1. gaseous SiMeF, name: fluoro(methyl)silicon: G0W0@ωB97X-D3(BJ)//ωB97X-D3(BJ) (remark: not checked against measurements) ionisation energy of occupied level 6, counted from the highest, degenerate levels grouped 22.9 eV, ionisation energy of occupied level 7, counted from the highest, degenerate levels grouped 36.8 eV